Computed values

Q: What does r2SCAN+rVV10 give for HgAs2 (P-3m1, trigonal)?
A: The bulk modulus is 27 GPa.

Task: estimate the DFT (r2SCAN) result for Fe16Ti3Zr4Sc (P-43m, cubic).
Answer: density 7.02 g/cm³, energy above competing phases 0 meV/atom, cohesive energy 5.02 eV/atom and states at Fermi level 0.58 per eV per atom

Task: estimate the DFT (r2SCAN) result for ZnCr2Ge (P213, cubic) (spin polarization neglected).
Answer: theoretical band gap 0.00 eV

Q: What does r2SCAN+rVV10 give for luzonite Cu3AsS4?
A: The bulk modulus is 86 GPa.

Task: estimate the r2SCAN+DMFT at 600 K with a fixed double counting result for MnW3Zr2 (P63/mmc, hexagonal) (double counting: fixed, bands: r2scan, kelvin: 600).
Answer: magnetic ions' share of the states at the poorer edge of the gap by DMFT, taken as 0 if there is no gap or a wide band sets it 0.00 %

Task: estimate the r2SCAN+U result for Cu2La2O5 (Pbam, orthorhombic).
Answer: bulk modulus 133 GPa

Task: estimate the r2SCAN+U result for Fe2LiSbO6 (Cmc21, orthorhombic).
Answer: shear modulus 77 GPa and Young's modulus 199 GPa

Task: estimate the DFT (r2SCAN) result for Fe3Ag4LiF14 (R-3m, rhombohedral).
Answer: gain of the lowest order found, collinear or not, over the try's own 8.8 meV per magnetic atom, gain of a non-collinear order with the crystal held 9.8 meV per magnetic atom, angle between the nearest spins that lie on no one line 120 °, gain of a non-collinear order over the lowest collinear one 8.8 meV per magnetic atom, gain of a non-coplanar order over the lowest flat or collinear one 0.0 meV per magnetic atom and lead of the lowest order, collinear or not, over parallel spins 72 meV per magnetic atom

Task: estimate the DFT (r2SCAN) result for TiMn3N3 (Pmmm, orthorhombic).
Answer: density 6.01 g/cm³, energy above competing phases 72 meV/atom, cohesive energy 5.01 eV/atom and states at Fermi level 0.47 per eV per atom

Task: estimate the DFT (r2SCAN) result for FeNb2 (P-3m1, trigonal).
Answer: bulk modulus 163 GPa

Q: What does r2SCAN+U+rVV10 give for CuLiO2 (C2/m, monoclinic)?
A: The bulk modulus is 97 GPa.

Q: What does r2SCAN with spin-orbit coupling, self-consistent give for Co2B (I4/mcm, tetragonal)?
A: The self-consistent anisotropy constant K in r2SCAN is -2.09 MJ/m³ and the self-consistent anisotropy energy per magnetic atom in r2SCAN is -0.168 meV.

Task: estimate the DFT (r2SCAN) result for In8AgCr (P4/nmm, tetragonal).
Answer: formation energy 0.02 eV/atom

Task: estimate the DFT (r2SCAN) result for FeAgS2 (Pna21, orthorhombic).
Answer: shear modulus 16 GPa and Young's modulus 44 GPa

Task: estimate the hybrid DFT (HSE06) result for K3TiMn2As3S (Cm).
Answer: theoretical least direct gap 1.57 eV

Q: What does r2SCAN+rVV10 give for AuFeTe2 (I-42d, tetragonal) (remark: the magnetic order is undecided)?
A: The largest atomic moment is 3.35 μB and the magnetisation is 0.00 T.

Q: What does DFT (r2SCAN) give for the (11-23) surface of NaClF2 (R-3m)?
A: The surface energy is 0.24 J/m2.

Q: What does DFT (r2SCAN) give for Sc2WO5 (Pmm2)?
A: The magnetic moment is 0.00 μB/atom.

Task: estimate the r2SCAN+rVV10 result for PdGa2Se4 (Pnnm).
Answer: formation energy -0.61 eV/atom

Task: estimate the r2SCAN+rVV10 result for Hf6O14 (P-1, triclinic).
Answer: density 8.94 g/cm³ and cohesive energy 7.42 eV/atom

Q: What does DFT (r2SCAN) give for NiMnCrNbTi (P21/m, monoclinic)?
A: The formation energy is -0.12 eV/atom.

Task: estimate the DFT (r2SCAN) result for ZnCu2O2 (Pca21, orthorhombic).
Answer: formation energy -0.91 eV/atom

Task: estimate the DD-RSH-CAM with spin-orbit coupling result for SrO2 (P1, triclinic).
Answer: theoretical band gap 7.04 eV

Q: What does DFT (r2SCAN) give for RuW2Si3 (P21, monoclinic)?
A: The formation energy is -0.30 eV/atom.